Within r2SCAN, rock-salt MgO is found to have a lattice constant a of 4.195 Å, a density of 3.627 g/cm³, a mean distance to the nearest neighbour of 2.097 Å and a mean distance from Mg to its 6 nearest neighbours of 2.097 Å. As measured, it has a = 4.213 Å (bulk) and a density of 3.6 g/cm³ (periclase, cubic).
A free-standing 2D crystal of rhombohedral RhMn₃Te₈ (No. 166) (1 layer thick) was studied in r²SCAN+rVV10, where its work function equals 4.96 eV.
Within HSE06, monoclinic NiAgSe₃ (010) (No. 12) (17.3 Å thick) (remark: doubtful: it includes the strain energy of another functional's geometry) is found to have a surface energy of 0.75 J/m2.
Within PBEsol+SOC, a substitutional Au impurity at the Si site in FeSi-type CoSi (1/16 substitution) (remark: doubtful) is found to have a net spin moment of the cell of 1 μB.
orthorhombic MoTlO₄ (No. 65) was studied in LAK, where its calculated band gap equals 0.25 eV.
Within HSE06, a neutral Ba-on-Sr antisite in Ba3Sr2Al5Sn (P-6m2) (33-atom cell, from the pure elements) (remark: doubtful: it includes the strain energy of another functional's geometry) is found to have a formation energy of -0.10 eV.
A neutral Sc vacancy (site 1 of 6) in MgSc3N (P1) (30-atom cell) was studied in HSE06, where its density of states within about 0.4 eV of the Fermi level equals 0.626 states/eV per atom.
tetragonal TmVO₄ (110) (No. 141) (5.0 Å thick) was studied in GAM (remark: doubtful: it includes the strain energy of another functional's geometry), where its surface energy equals 0.52 J/m2.
Within SOGGA, cubic Sc₂Pd (No. 227) (remark: doubtful: it includes the strain energy of another functional's geometry) is found to have a formation energy of -0.62 eV/atom.
cubic Mg₃Gd (110) (No. 225) (7.7 Å thick) was studied in TASK (remark: not the ground state), where its work function equals 3.40 eV.
Within HSE06, a substitutional Pt impurity at the Pd site (next to 12 Pd) in tetragonal CoPd₃ (No. 123) (1/24 substitution) is found to have a density of states within about 0.4 eV of the Fermi level of 0.344 states/eV per atom, a spin polarisation near the Fermi level of -21.82 %, a net spin moment of the cell of 24.69 μB and a largest spin moment on one atom of 2.448 μB.
Within r2SCAN, hexagonal Cs₃AuO (10-10) (No. 194) (13.4 Å thick) is found to have an electron affinity of 1.19 eV.